- AuZnGa2 (P21/m, no. 11): r²SCAN DOS at EF 0.25 per eV per atom
- CdNi2F6 (P42/mnm): r²SCAN+U Bader volume averaged over Cd sites 14.0 Å³, Bader volume averaged over Ni sites 9.0 Å³, Bader volume averaged over F sites 13.3 Å³
- Y2MgAl (Fm-3m): r²SCAN K0 57 GPa
- Ca3NbO6 (R-3, no. 148): r²SCAN single-crystal elastic constant C15 1.4 GPa